First-principles data

trigonal HfZr2S3Se3 in P3m1
functional: LAK
theoretical VBM–CBM gap: 1.1 eV